α-cristobalite SiO2(101) with 4.9 single silanols per nm², reaction O-GaEt2* + H → O-GaEt(CH2CH2)* + H2 (hydrogen abstraction by a radical; following O-H* + GaEt3 → O-GaEt2* + C2H6; the grafted Ga is bonded to one O and one OH of the surface), 1.63 nm² cell | r²SCAN+rVV10 (remark: not checked against measurements) | energy barrier relative to the adsorbed reactants: 0.10 eV | transition-state energy relative to the separated reactants: 0.07 eV | reverse energy barrier from the product state before desorption: 0.49 eV | overall barrier for reaction and desorption, taken as the largest uphill energy difference from any earlier to any later state: 0.10 eV
wurtzite GaN with Zn on 8.33% of the cation sites and Ge on 8.33% of the cation sites, stress-free, one quasi-random Ga40Zn4Ge4N48 cell, uniform polarization reversal through the layered hexagonal structure | r²SCAN+rVV10 | cell volume per cation at the saddle point: 22.19 Å3 | c/a ratio at the transition state: 1.422 | calculated electronic band gap (at the transition state): 1.60 eV
dimolybdenum carbide (Mo2C) in Pbcn, #60, S bound to the Mo vacancy, S in V_Mo (4 Mo, 2 C nearby), displaced host C, solution energy with vacancy formation, μ_S from S2(g), μ_Mo = elemental Mo | r²SCAN+rVV10 on rescaled r²SCAN geometries (remark: not checked against measurements) | solution energy without ZPE correction: 1.91 eV | heat of solution with the ZPE correction calculated in r2SCAN: 1.94 eV
polar orthorhombic hafnium oxide in Pca21, #29, strontium-strontium pair (Sr_Hf–Sr_Hf), charge -1, spin 1/2, about C1 symmetry, nucleus: Hf with 7 O at 2.04 to 2.22 Å, 2.1 Å from the atom with the most spin | r²SCAN on HSE06 geometries (remark: the electron may be partly the host's own) | Voronoi spin population of the atom: -0.011 electrons
a single Fe adatom on bare rutile TiO2(110), unreacted with the surface | r²SCAN+rVV10 (remark: this method missed its lab check; depends on the slab's thickness) | binding energy relative to the free atom (positive = bound): 2.83 eV
ruthenium (Ru) in P63/mmc, #194, periodically ordered alloy containing 1 Cd_Ru per 16 Ru lattice sites, Ru15Cd (P-6m2), uncharged cell, stretched in the [0001] direction with all other strains free to relax | DFT (PBEsol) | σ_true at 15% tensile strain: 32.9 GPa | σ_true at 17.5% tensile strain: 32.4 GPa | σ_true at 20% tensile strain: 30.7 GPa
hydroxylated bixbyite In2O3(111), with 3.4 bridging OH per nm², Ta atom (in C8H24N4Ta; bonded to 4 N, and to O of the surface) of the adsorbed product of the step O-H* + Ta(NMe2)5 → O-Ta(NMe2)4* + HNMe2, coverage 0.56 per nm² | PBEsol ΔSCF on r²SCAN+rVV10 geometries (remark: its lab check passed, but had no case like this; its calibration, in a metal, may not carry over; the product may have lower forms; less sure for a transition metal in a compound) | EB(Ta 4f7/2) (adsorbate-free surface E_vac = 0, calibrated to one experimental line): 28.87 eV
gaseous ReI2, name: rhenium diiodide | G0W0@ωB97X-D3(BJ)//ωB97X-D3(BJ) (remark: not checked against measurements) | electron binding energy of occupied level 7, numbered downward from the highest with degenerate levels taken together: 11.2 eV | electron binding energy of occupied level 8, numbered downward from the highest with degenerate levels taken together: 12.0 eV | electron binding energy of occupied level 9, numbered downward from the highest with degenerate levels taken together: 12.2 eV | electron binding energy of occupied level 10, numbered downward from the highest with degenerate levels taken together: 13.0 eV | electron binding energy of occupied level 11, numbered downward from the highest with degenerate levels taken together: 20.7 eV | electron binding energy of occupied level 12, numbered downward from the highest with degenerate levels taken together: 21.2 eV
GaN (space group P63mc) doped with 2.7×10²¹ cm⁻³ Ti (6.25% of the Ga sublattice), neutral dopants repeated periodically, r2SCAN lattice constants of the undoped host, site symmetry m (Cs), SOC neglected | HSE06 on r²SCAN geometries (remark: not checked against measurements) | calculated forbidden energy gap of the dopant-free host: 3.199 eV
vacant O site near the boundary between non-crystalline La2O3 and non-crystalline HfO2, z = 2.3 Å into a-HfO2 (z = 0 at interface 1), bonding neighbors: 3 Hf | TASK (remark: one site in one model; shallow levels aren't counted; a lower structure may be missing) | stable charge state at the VBM of amorphous La2O3: 2 e | defect charge state with the Fermi level at the conduction band edge of amorphous La2O3: 0.00 e
3C-silicon carbide in F-43m, #216, substitutional tungsten on the silicon site, 3C polytype, charge +1, spin 1/2, about D2d symmetry, nucleus: Si with 4 C at 1.88 to 1.89 Å, 5.34 Å from the atom with the most spin, mean of 8 alike | hybrid DFT (HSE06) | Voronoi spin population of the atom: 0.001 electrons
polar o-Hf0.5Zr0.5O2 with 3.12% of the cations replaced by Sr and 1.56% of the O sites left vacant as compensation, Zr16Hf15SrO63 SQS supercell, one configuration, matched to the polar phase's (111) plane at +3% biaxial strain, own lowest-energy orientation | DFT (r2SCAN) (remark: not checked against measurements) | shortest cell edge in the pseudocubic setting: 5.125 angstrom | median of the three pseudocubic lattice parameters: 5.148 angstrom | largest of the three pseudocubic cell lengths: 5.346 angstrom